Calculated properties

At the PET-OMAD-S (machine-learned potential) level, orthorhombic Zr2MoGe6(001) (space group C222) (6.9-Å-thick slab) shows an E_surf of 1.53 J m⁻².

According to GGA-PBEsol, trigonal Rb2YScS4(11-20) (space group P-3m1) (7.8-Å-thick slab) has an E_surf of 0.55 J m⁻².

At the GGA-PBEsol level, the (001) surface of HfTi4C2N3 (space group C2/m) (14.5 Å film) shows an E_surf of 2.60 J m⁻².

According to r²SCAN, rhombohedral Co4Pd2Ni(11-20) (space group R3m) (3.9-Å-thick slab) has an E_surf of 2.03 J m⁻².

At the GGA-PBEsol level, the (10-10) surface of Y3AgAl3Ge2 (space group P-62m) (18.1 Å film) shows an E_surf of 1.24 J m⁻².

According to HSE, the (11-20) surface of FeCo2 (space group P-3m1) (7.9 Å film) (remark: doubtful: it includes the strain energy of another functional's geometry) has an E_surf of 2.28 J m⁻².

According to GGA-PBEsol, rhombohedral Cs4BeP2(11-20) (space group R-3m) (6.0-Å-thick slab) has an E_surf of 0.17 J m⁻².

According to GGA-PBEsol, tetragonal HfZr2CN2(001) (space group I4/mmm) (13.8-Å-thick slab) has an E_surf of 1.34 J m⁻².

At the EAM (force field) level, monoclinic Au4Ag(110) (space group C2/m) (6.9-Å-thick slab) (remark: doubtful) shows an E_surf of 1.22 J m⁻².

At the LDA level, the (11-20) surface of V4GaGeC2 (space group P-6m2) (5.9 Å film) (remark: doubtful: it includes the strain energy of another functional's geometry) shows an E_surf of 3.02 J m⁻².

At the GGA-PBEsol level, tetragonal Hf3Zn2In(110) (space group P4/mmm) (8.5-Å-thick slab) shows an E_surf of 1.70 J m⁻².

According to PET-OMat-S (machine-learned potential), rhombohedral Co3PdNi(11-20) (space group R3m) (8.9-Å-thick slab) has an E_surf of 1.97 J m⁻².

At the GGA-PBEsol level, monoclinic Pt2Pd2Ni5(100) (space group C2/m) (5.2-Å-thick slab) shows an E_surf of 2.34 J m⁻².

According to r²SCAN, the (11-20) surface of MgO (space group P63mc) (6.5 Å film) has an E_surf of 1.51 J m⁻². Experimentally, MgO (Fm-3m) has a surface energy of 1.2 J/m² (experimental).

According to GGA-PBEsol, orthorhombic LiCeSn2(001) (space group Cmcm) (9.0-Å-thick slab) has an E_surf of 0.65 J m⁻².

At the LDA level, monoclinic CaAg2ZnF8(010) (space group C2/m) (6.9-Å-thick slab) (remark: doubtful: it includes the strain energy of another functional's geometry) shows an E_surf of 0.53 J m⁻².